1. beta-TeI: rVV10 calculated widest gap near the Fermi level 0.468 eV, calculated gap between filled and empty levels 0.468 eV; vs experiment: band gap 0.78 eV (β, single crystal, thermal gap from conductivity, electrical conductivity vs temperature)
2. beta-Sr2SiO4 in P2_1/c, copper-for-silicon substitution (CuSi), 1 in every 4 substituted: r²SCAN calculated widest gap near the Fermi level 3.655 eV, calculated gap between filled and empty levels 0.962 eV
3. rhombohedral MgSnC2O6 in R-3, neutral carbon vacancy (VC), calculated in a cell of 40 atoms: DSH calculated widest gap near the Fermi level 3.253 eV, calculated gap between filled and empty levels 1.737 eV
4. triclinic FrBrCl3 in P1, neutral chlorine vacancy (VCl) (site 1 of 6), calculated in a cell of 30 atoms: HSE calculated widest gap near the Fermi level 2.315 eV, calculated gap between filled and empty levels 2.315 eV, net spin moment of the cell 1 μB, largest spin moment on one atom 0.504 μB
5. hexagonal KAs4O6Br in P6/mmm, tin-for-arsenic substitution (SnAs), 1 in every 12 substituted: HSE calculated widest gap near the Fermi level 2.107 eV, calculated gap between filled and empty levels 1.343 eV, net spin moment of the cell 1 μB, largest spin moment on one atom 0.371 μB
6. orthorhombic InAl3As4 in I2_12_12_1, neutral antisite arsenic on the indium sublattice (AsIn), calculated in a cell of 32 atoms: DD-PBE0 calculated widest gap near the Fermi level 0.421 eV, calculated gap between filled and empty levels 0.421 eV
7. Cd3Zn5Se8 in Pmm2, neutral Zn vacancy (site 5 of 5), 32-atom cell: r2SCAN+D3(BJ) (remark: doubtful: the moment doesn't fit the electron count, so bands are partly filled on this k-mesh) calculated widest gap near the Fermi level 1.093 eV, calculated gap between filled and empty levels 0.000 eV
8. LuTaO4 in P2/c, Ir substituting for Lu, 1 in 4: rev-vdW-DF2 calculated widest gap near the Fermi level 1.795 eV, calculated gap between filled and empty levels 1.795 eV
9. monoclinic Mg2CuInSe4 in Cm: HLE17 calculated widest gap near the Fermi level 0.541 eV, calculated gap between filled and empty levels 0.541 eV
10. tetragonal HgFeC4N4S4 in I-4: HSE (remark: doubtful) calculated widest gap near the Fermi level 2.401 eV
11. monoclinic BaAl4O7 in C2/c: PBE0-1/3 calculated widest gap near the Fermi level 6.975 eV, calculated gap between filled and empty levels 6.975 eV
12. triclinic H3Sn2PCO3Cl2 in P-1: DFT-LDA calculated widest gap near the Fermi level 3.256 eV, calculated gap between filled and empty levels 3.256 eV
13. tetragonal Li2InAlSe4 in I-42m, neutral antisite aluminum on the lithium sublattice (AlLi), calculated in a cell of 40 atoms: DD-RSH-CAM calculated widest gap near the Fermi level 2.469 eV, calculated gap between filled and empty levels 0.068 eV
14. CaIn2SnO6 in R3, neutral Ca interstitial, 30-atom cell: HSE calculated widest gap near the Fermi level 1.544 eV, calculated gap between filled and empty levels 0.938 eV
15. trigonal BaCa2MgSi2O8 in P-3: HSE calculated widest gap near the Fermi level 6.935 eV, calculated gap between filled and empty levels 6.935 eV
16. tetragonal CsNaHgTe2 in I-4m2: HSE calculated widest gap near the Fermi level 1.147 eV, calculated gap between filled and empty levels 1.147 eV
17. hexagonal NaBrF2 in P6_3/mmc, tellurium-for-bromine substitution (TeBr), 1 in every 8 substituted: HLE17 (remark: doubtful: the cell's symmetry or starting geometry may have kept it from a lower structure) calculated widest gap near the Fermi level 0.780 eV, calculated gap between filled and empty levels 0.000 eV
18. rhombohedral InGa3AlN5 in R3m, neutral antisite indium on the gallium sublattice (InGa) (site 3 of 3), calculated in a cell of 40 atoms: r²SCAN calculated widest gap near the Fermi level 1.228 eV, calculated gap between filled and empty levels 1.228 eV
19. ferroelectric orthorhombic ZrO2: DD-RSH-CAM calculated widest gap near the Fermi level 6.576 eV, calculated gap between filled and empty levels 6.576 eV; vs experiment: ZrO2 (phase not stated): band gap 5.8 eV (indirect)
20. orthorhombic In4Al3As7 in Imm2, sulfur-for-arsenic substitution (SAs) (next to 3 Al and 1 In), 1 in every 14 substituted: r²SCAN calculated widest gap near the Fermi level 0.524 eV, calculated gap between filled and empty levels 0.000 eV
21. RbKS in Pnma, Se substituting for S, 1 in 8: HISS calculated widest gap near the Fermi level 3.663 eV, calculated gap between filled and empty levels 3.663 eV
22. Ga6Se5S, tellurium-for-selenium substitution (TeSe) (site 4 of 5) in a sheet, 1 in every 15 substituted: EV93 calculated widest gap near the Fermi level 2.327 eV, calculated gap between filled and empty levels 2.327 eV
23. SrGeP2O8 in C2/c: TASK calculated widest gap near the Fermi level 6.561 eV, calculated gap between filled and empty levels 6.561 eV
24. monoclinic K3InP2 in C2/c, arsenic-for-phosphorus substitution (AsP), 1 in every 8 substituted: HISS calculated widest gap near the Fermi level 1.740 eV, calculated gap between filled and empty levels 1.740 eV